crystal; symmetry; system; functional; remark; result; measured
Cs4RbCuSb2; R-3m; -1% uniaxial strain along [1-100]; DFT-PBEsol; doubtful; hole mass (harmonic mean over directions) 0.827 m_e; -
AlInSe₃; #160; -; rev-vdW-DF2; -; "hole mass (harmonic mean over directions) 0.538 m_e; shear modulus (Hill average) 17.62 GPa; Young's modulus (Hill average) 45.33 GPa; elastic constant C11 82.71 GPa; elastic constant C12 35.90 GPa"; -
CFC-12 (CCl₂F₂); #43; at 2 GPa; r²SCAN+D3(BJ); doubtful: two programs disagree under rev-vdW-DF2; hole mass (harmonic mean over directions) 5.946 m_e; -
LaScH₂I₄; #12; -; vdW-DF-C09; -; hole mass (harmonic mean over directions) 1.551 m_e; -
C₈H₆S₂; #14; -0.75% uniaxial strain along [001]; r²SCAN+D3(BJ); doubtful; hole mass (harmonic mean over directions) 4.215 m_e; -
UCd₂O₅; #15; +3% biaxial strain in the (001) plane; r²SCAN+D3(BJ); -; hole mass (harmonic mean over directions) 2.087 m_e; -
MgLa2ZrO6; R-3; -; DFT-PBEsol; -; "hole mass (harmonic mean over directions) 1.108 m_e; median energy of the optical transitions 8.073 eV"; -
GeH₃BCl₅PSn; #11; at 1 GPa; DFT (LDA); doubtful; hole mass (harmonic mean over directions) 2.057 m_e; -
CCl₃F₃Si; #12; -; DFT (LDA); doubtful; hole mass (harmonic mean over directions) 2.952 m_e; -
α-quartz SiO2; P3221; +1.5% shear strain between [0001] and [11-20]; vdW-DF-C09; doubtful; hole mass (harmonic mean over directions) 3.089 m_e; -
CuBSSe; Cc; at 16 GPa; DFT-r2SCAN; -; hole mass (harmonic mean over directions) 0.348 m_e; -
CaCdPH; P63mc; -; AK13; -; hole mass (harmonic mean over directions) 1.815 m_e; -
C₃₀H₂₀; #2; at 2 GPa; DFT (LDA); doubtful; hole mass (harmonic mean over directions) 6.032 m_e; -
Ca₃Sc₃Sn₂TaO₁₄; #150; at 6 GPa; DFT-PBEsol; -; hole mass (harmonic mean over directions) 1.659 m_e; -
SrAg₂S₂; #139; -; PBEsol+D3; doubtful; hole mass (harmonic mean over directions) 0.540 m_e; -
BaPbSn₂O₆; #38; -0.5% biaxial strain in the (001) plane; DFT-r2SCAN; doubtful; hole mass (harmonic mean over directions) 1.267 m_e; -
C10H6F6N2O2; P-1; at 6 GPa; r²SCAN+D3(BJ); -; hole mass (harmonic mean over directions) 2.314 m_e; -
tetragonal CHN; I4mm; at 1 GPa; r²SCAN+D3(BJ); doubtful; hole mass (harmonic mean over directions) 2.389 m_e; -
MgCd3S2Se2; R3m; -; DFT-r2SCAN; -; "hole mass (harmonic mean over directions) 0.382 m_e; shear modulus (Hill average) 16.77 GPa; Young's modulus (Hill average) 45.70 GPa; elastic constant C11 82.77 GPa; elastic constant C12 43.49 GPa"; -
Ca2UP2O10; C2/m; -; HLE16; doubtful; hole mass (harmonic mean over directions) 3.887 m_e; -
Mg₂Sc₂O₅; #194; -; vdW-DF2; -; hole mass (harmonic mean over directions) 1.583 m_e; -
4H-silicon carbide; -; +4.5% shear strain between [1-100] and [11-20]; DFT-PBEsol; -; "hole mass (harmonic mean over directions) 0.667 m_e; energy relative to the unstrained cell 12.49 meV/atom; shear stress 8.533 GPa"; unstrained SiC (4H, P63mc): hole mass 1 m_e (300 K)
C5H13Cl3N2Cd; P21; -; LAK; -; hole mass (harmonic mean over directions) 3.221 m_e; -
K2ZrF4Br2; I4/mmm; -; DFT-r2SCAN; doubtful; hole mass (harmonic mean over directions) 0.873 m_e; -